{"formula": "atomic H coadsorbed with acetylacetonate on Ru(10-15) (acac preadsorbed at 2.4 per nm²)", "case": "1.69 nm² cell, acac: acetylacetonate", "xc": "optB88-vdW//rev-vdW-DF2", "remark": "the same calculation in rev-vdW-DF2 missed its lab check on clean surfaces; the clean surface's cell may differ in width", "change in adsorbate binding energy from the clean surface (positive = weakened, negative = strengthened) [eV]": 0.12}